Calculated properties

rhombohedral HfY2MgO6 in R-3, No. 148 was studied in PBEsol, where its directionally averaged long-wavelength refractive index equals 2.058 and its linear birefringence (e-ray index minus o-ray index) equals -0.225. Within PBEsol, monoclinic InTl3K2I6 in C2, No. 5 is found to have a Debye temperature from elastic constants of 107.5 K. orthorhombic Cd3MgSeS3 in Amm2, No. 38 was studied in r²SCAN, where its effective mass of electrons equals 0.17 m0. rhombohedral Ga4InN2As3 in R3m, No. 160 (6 GPa) was studied in optPBE-vdW (remark: without LO-TO splitting), where its highest Γ-point phonon frequency equals 606 1/cm. monoclinic ZrSrP2O8 in C2/m, No. 12 was studied in HSE06+BSE, where its binding energy of the lowest zero-momentum exciton equals 1.197 eV, its lowest bright exciton energy equals 4.825 eV and its refractive index at λ = 589 nm from the Bethe–Salpeter equation equals 1.816. orthorhombic Al2GaN3 in Imm2, No. 44 (20 GPa) was studied in PBEsol, where its static relative permittivity equals 8. Within optB88-vdW, monoclinic PbCaTeBr2 in P2/m, No. 10 is found to have an atomic volume of 34 Å³/atom. monoclinic PbSrBa2Se4 in P2/m, No. 10 was studied in MS2 (remark: doubtful), where its effective mass of electrons equals 0.45 m0. Within r2SCAN+D3(BJ), wolframite-type ScTaO4 in P2/c (+1% uniaxial strain along [100]) is found to have an elastic strain energy of 0.607 meV/atom and a uniaxial normal stress (compression negative) of 1.706 GPa. rhombohedral AgCaSeCl in R-3m, No. 166 was studied in rVV10, where its effective mass of electrons equals 0.30 m0. cubic CuAuSc2 in Fm-3m, No. 225 was studied in r²SCAN, where its atomic volume equals 18 Å³/atom. magnetite (iron(II,III) oxide) (5 GPa) was studied in r²SCAN, where its density of states within about 0.4 eV of the Fermi energy equals 0.455 states/eV per atom and its spin polarisation near the Fermi level equals -99.73 %.